single layer of NbOI2-type NbOBr2, at +4% strain along the metal-oxygen chain axis with the other axis held, in a form with the cell's two metals shifted opposite ways, on the polar form's lattice
functional: GGA-PBEsol
remark: not checked against measurements
ΔE relative to the polar phase: 23.62 meV per 8-atom cell

a-InGaZnO4 (low density, 4.75 g/cc), mean spectrum of 8 random O atoms, defect-free quenched configuration #3, spectral broadening 1 eV, measured ZnO peak used as the energy calibration standard
functional: LAK with a full core hole on r2SCAN geometries
remark: not checked against measurements; a learned potential made the glass
oxygen K-shell absorption cross-section σ at the spectrum's only peak: 0.91 Mb

Si(100)-(2×1), with one NH2 and one H on each dimer, and every NH2 on the same side of the row, recoil ejection of NH2 from the surface, one run with NH2 recoiling as a unit at an initial 4.814 eV along the outward normal, bound to the surface by 1 N–Si bond, its N starting 0.61 Å below the uppermost atom, 1.18 nm² supercell at 0 K
functional: r2SCAN molecular dynamics
maximum restoring force on NH2: 3.51 eV/Å
Δz of NH2 at F_max: 0.530 angstrom
polar angle of the NH2 flight direction upon escape from the surface: 22 °
in-plane translational energy of NH2 on leaving the surface: 0.07 eV
kinetic energy of the NH2 group about its centre of mass as it comes free: 0.06 eV
lattice kinetic energy as the departing NH2 clears the slab: 0.25 eV

hydroxylated (101) face of α-cristobalite SiO2 with 4.9 OH nm⁻² present as single silanols, band of the Hf-O stretch of OH bonded to Hf (the 3rd highest in wavenumber of 3 such; 2 modes per cell) at the reacting site before the step Hf-O-H* + ZrCl4 → Hf-O-ZrCl3* + HCl (earlier: HfCl4 binds at O-H and loses Cl as HCl, then H2O replaces the grafted group's Cl with OH, releasing HCl (three times)), 1.6 nm² surface cell
functional: rev-vdW-DF2
remark: such values missed their lab check in r2SCAN+rVV10
intensity-weighted ⟨ν̃_harm⟩: 531 cm⁻¹